1. Zr3Si3N8 [C2]: DFT-PBE harmonic average of the effective mass of holes over crystal directions 1.474 m_e
2. ordered CsCl$_{0.5}$I$_{0.5}$ [R$\bar{3}$m]: DFT (LDA) harmonic average of the effective mass of holes over crystal directions 1.458 m_e, modulus of rigidity (Hill average) 6.31 GPa, isotropic Young's modulus in the Voigt–Reuss–Hill (VRH) scheme 16.71 GPa, elastic stiffness constant C$_{11}$ 24.33 GPa, elastic stiffness constant C$_{12}$ 9.20 GPa
3. o-phosphoric anhydride: DFT-r2SCAN (remark: doubtful) harmonic average of the effective mass of holes over crystal directions 4.921 m_e
4. ordered Si$_{2.5}$Ge$_{0.5}$N$_4$ [Pm], +3% biaxial strain in the (001) plane: PBE+D3 harmonic average of the effective mass of holes over crystal directions 1.020 m_e
5. ordered Hg$_{0.6}$Zn$_{0.4}$S$_{0.6}$Se$_{0.4}$ [Cm]: DFT-r2SCAN harmonic average of the effective mass of holes over crystal directions 0.137 m_e
6. ordered Zr$_{0.75}$Hf$_{0.25}$O$_2$ [P4/mmm], at 6 GPa: DFT (LDA) (remark: doubtful) harmonic average of the effective mass of holes over crystal directions 0.708 m_e
7. BaSrCdO$_3$ [Imm2]: DFT-PBEsol harmonic average of the effective mass of holes over crystal directions 1.338 m_e
8. ordered Sc$_{0.5}$In$_{0.5}$N [C2/m]: DFT-PBEsol (remark: doubtful) harmonic average of the effective mass of holes over crystal directions 0.595 m_e
9. MgZn6O7 [C2/m], on the lattice of CdZn6O7: DFT-PBE (remark: doubtful) harmonic average of the effective mass of holes over crystal directions 0.899 m_e
10. Cu$_3$NbSe$_2$S$_2$ [Cmm2], +1% biaxial strain in the (001) plane: DFT-PBE harmonic average of the effective mass of holes over crystal directions 0.714 m_e, energy difference ΔE with respect to the unstrained lattice 1.093 meV atom⁻¹, average in-plane stress (tensile positive) 0.900 GPa
11. HfSiC$_2$ [P3m1]: WC (remark: doubtful) harmonic average of the effective mass of holes over crystal directions 1.251 m_e
12. TiO2 [P42/nmc]: DFT-PBE (remark: doubtful) harmonic average of the effective mass of holes over crystal directions 1.259 m_e; vs experimental value: TiO2 (anatase, I41/amd): hole mass = 0.8 m_e
13. Cd$_3$MnTe$_4$ [Pmm2], +1.5% biaxial strain in the (001) plane: DFT (LDA) harmonic average of the effective mass of holes over crystal directions 0.248 m_e, maximum local spin moment 4.343 μ_B
14. Al$_3$As$_2$Sb [Cm], on the lattice of Ga3As2Sb: DFT-PBEsol (remark: doubtful) harmonic average of the effective mass of holes over crystal directions 0.382 m_e
15. ordered Hf$_{0.5}$Ti$_{0.5}$GeO$_4$ [Pm], +0.8% uniaxial strain along [010]: DFT-PBE (remark: doubtful) harmonic average of the effective mass of holes over crystal directions 3.479 m_e
16. chalcopyrite ZnSiAs2 [I-42d]: DFT (LDA) harmonic average of the effective mass of holes over crystal directions 0.158 m_e